Simulation summary

TiGeO4 [Cmmm], neutral Ti-on-Ge antisite, 24-atom cell, from the pure elements by DFT-LDA (remark: doubtful: it includes the strain energy of another functional's geometry) -> defect formation energy -4.1 eV
Ru3CoNi2Al6 [Amm2], neutral Al monovacancy (V_Al) (next to 6 Al, 2 Co, 4 Ni and 2 Ru), 24-atom host supercell, chemical potentials taken from the elemental phases by HSE06 hybrid DFT (remark: doubtful: it includes the strain energy of another functional's geometry) -> defect formation energy 4.4 eV
HgZn3Te4 [Pm], neutral Te monovacancy (V_Te) (site 4 of 4), 32-atom host supercell, chemical potentials taken from the elemental phases by r2SCAN+SOC (remark: doubtful: it includes the strain energy of another functional's geometry) -> defect formation energy 1.7 eV
Cd7ZnS8 [Imm2], neutral Li interstitial, 32-atom cell, from the pure elements by r2SCAN meta-GGA -> defect formation energy -0.5 eV
V3Cr3Mn2 [Pmmm], neutral vanadium monovacancy (v_V) (site 2 of 3), 32-atom host supercell, chemical potentials taken from the elemental phases by SCAN+rVV10 (remark: doubtful: it includes the strain energy of another functional's geometry) -> defect formation energy 4.6 eV
Mg5P8 [C2/m], neutral P monovacancy (V_P) (site 3 of 3), P-rich environment, 26 atoms per supercell by rSCAN (remark: doubtful: it includes the strain energy of another functional's geometry) -> defect formation energy 1.7 eV
Ca2Ag5Zn2 [P4/mmm], neutral native Ca interstitial (Ca_i), 36-atom host supercell, chemical potentials taken from the elemental phases by r2SCAN meta-GGA -> defect formation energy 1.4 eV
CdSn3Se4 [R-3m], neutral Cu interstitial defect (Cu_i), 32-atom host supercell, chemical potentials taken from the elemental phases by r2SCAN+SOC (remark: doubtful: it includes the strain energy of another functional's geometry) -> defect formation energy 1.2 eV
NbWCN [Cm], neutral W vacancy (site 2 of 2), 24-atom cell, from the pure elements by GGA-PBEsol -> defect formation energy 4.4 eV
Zr5Sn3S [P6_3/mcm], neutral Zr on the Sn site (Zr_Sn), 36-atom host supercell, chemical potentials taken from the elemental phases by r2SCAN meta-GGA -> defect formation energy 2.5 eV
CuTi2O5 [C2/c], neutral Cu vacancy, 32-atom cell, from the pure elements by MACE-MPA-0 (machine-learned potential) -> defect formation energy 1.5 eV
Ca4PdAu2Ag [R-3m], neutral Pd monovacancy (V_Pd), 32-atom host supercell, chemical potentials taken from the elemental phases by r2SCAN+D3(BJ)+SOC (remark: doubtful: it includes the strain energy of another functional's geometry) -> defect formation energy 1.2 eV
Cd2Hg3Te5 [Cm], neutral Cd monovacancy (V_Cd), 30-atom host supercell, chemical potentials taken from the elemental phases by r2SCAN+rVV10 (remark: doubtful) -> defect formation energy 2.2 eV
NiAgAl3 [R3m], neutral Ni-on-Al antisite (next to 3 Ni), 35-atom cell, from the pure elements by GGA-PBEsol -> defect formation energy -0.2 eV
Ba2SrPd4Sn3 [P-4m2], neutral Ba monovacancy (V_Ba), 30-atom host supercell, chemical potentials taken from the elemental phases by vdW-DF2 (remark: doubtful: it includes the strain energy of another functional's geometry) -> defect formation energy 1.6 eV
Ta3B2As [P63/mmc], neutral Ta interstitial, 36-atom cell, from the pure elements by TM (remark: doubtful: it includes the strain energy of another functional's geometry) -> defect formation energy 6.6 eV
WPt2Ni2 [C2/m], neutral Ni monovacancy (V_Ni), 30-atom host supercell, chemical potentials taken from the elemental phases by r2SCAN meta-GGA -> defect formation energy 1.5 eV
Ta2Rh5Ni [Pbam], neutral Rh monovacancy (V_Rh) (site 3 of 3), 32-atom host supercell, chemical potentials taken from the elemental phases by MACE-MPA-0 (machine-learned potential) -> defect formation energy 2.7 eV
Ca2Zn2Bi3 [P-1], neutral Ca-on-Zn antisite (site 2 of 2), 28-atom cell, from the pure elements by GGA-PBEsol -> defect formation energy -0.7 eV
MgZn3S2Te2 [Pm], neutral Zn monovacancy (V_Zn) (site 2 of 3), 32-atom host supercell, chemical potentials taken from the elemental phases by r2SCAN+D3(BJ)-ATM -> defect formation energy 2.9 eV
NbWMo6 [P4/mmm], neutral Nb on the W site (Nb_W), 32-atom host supercell, chemical potentials taken from the elemental phases by PET-OMAD-S (machine-learned potential) -> defect formation energy -0.3 eV
In5Ga3Se4S4 [P1], neutral Se monovacancy (V_Se) (site 4 of 4), 32-atom host supercell, chemical potentials taken from the elemental phases by r2SCAN+D3(BJ) -> defect formation energy 2.3 eV
CaMg2Zn9 [C2/m], neutral Ca-on-Mg antisite, 36-atom cell, from the pure elements by MACE-MPA-0 (machine-learned potential) -> defect formation energy -0.3 eV
Zr2PtNi3Si4 [P-4m2], neutral Zr-on-Ni antisite (5-fold site), 40-atom cell, from the pure elements by r2SCAN meta-GGA -> defect formation energy 4.8 eV
La6CoZn2 [P-62m], neutral La monovacancy (V_La) (14-fold site), 27-atom host supercell, chemical potentials taken from the elemental phases by MACE-MPA-0 (machine-learned potential) -> defect formation energy 1.6 eV
Ba2VS4 [P2_1/m], neutral S monovacancy (v_S) (site 1 of 3), 28-atom host supercell, chemical potentials taken from the elemental phases by PET-OMat-S (machine-learned potential) -> defect formation energy 3.0 eV
Sc5In2Al [I4/mmm], neutral In vacancy, 32-atom cell, from the pure elements by DFT-LDA (remark: doubtful: it includes the strain energy of another functional's geometry) -> defect formation energy 2.5 eV
La2RhAu3Zn4 [P-4m2], neutral Au monovacancy (V_Au) (4-fold site), 30-atom host supercell, chemical potentials taken from the elemental phases by GGA-PBEsol -> defect formation energy 1.3 eV
RhZn2Ga [P4/mmm], neutral Ga monovacancy (V_Ga), 32-atom host supercell, chemical potentials taken from the elemental phases by MACE-MPA-0 (machine-learned potential) -> defect formation energy 0.7 eV
Sb4Te2S [R-3m], neutral S vacancy, 28-atom cell, from the pure elements by DFT-LDA (remark: doubtful: it includes the strain energy of another functional's geometry) -> defect formation energy 2.1 eV
TiNb2Sn [P4_2/mmc], neutral Ti monovacancy (V_Ti), 32-atom host supercell, chemical potentials taken from the elemental phases by GGA-PBEsol -> defect formation energy 2.2 eV
NiTa2S6, neutral Ta monovacancy (V_Ta) in a sheet, 27-atom host supercell, chemical potentials taken from the elemental phases by HSE06 hybrid DFT (remark: doubtful: it includes the strain energy of another functional's geometry) -> defect formation energy 7.1 eV